Computed values

crystal; symmetry; method; electronic permittivity by r2SCAN
monoclinic Cu₂In₂S₃Se; No. 5; r2SCAN meta-GGA; 9.81
tetragonal Cd₂OS; No. 122; r2SCAN meta-GGA; 6.09
K2BaSnTe4; I-42m; r2SCAN meta-GGA; 6.28
monoclinic O₂SnSr; No. 11; r2SCAN meta-GGA; 4.79
orthorhombic O₁₅Pb₅Ti₃Zr₂; No. 25; r2SCAN meta-GGA; 5.81
Y4Al2O9; P21/c; r2SCAN meta-GGA; 3.43
orthorhombic F₄Te; No. 19; r2SCAN meta-GGA; 2.63
tetragonal Ag₂BeGeSe₄; No. 82; r2SCAN meta-GGA; 8.03
LiDyW2O8; P2/c; r2SCAN meta-GGA; 4.07
RbAg3S2; C2/m; r2SCAN meta-GGA; 6.51
monoclinic CaO₃Si; No. 14; r2SCAN meta-GGA; 2.88
monoclinic Ba₃In₂P₄; No. 15; r2SCAN meta-GGA; 8.46
Na3Ag3W2O6F6; R-3; r2SCAN meta-GGA; 3.39
monoclinic Mg₂Na₂O₃; No. 14; r2SCAN meta-GGA; 2.74
orthorhombic CaNb₂O₆; No. 60; r2SCAN meta-GGA; 4.37
Cu2SiSe3; Cc; r2SCAN meta-GGA; 10.22